Calculated properties

With r²SCAN, we obtain for yttrium scandate (space group Imma, No. 74) (at a pressure of 5 GPa) a maximum first-shell bond length around scandium of 2.129 Å and a ΔV/V0 of -2.847 %. Calculations on YCd5 (space group F-43m) with HSE yield a lowest q = 0 optical phonon frequency ν_opt (minus sign if imaginary) of 30.51 cm⁻¹.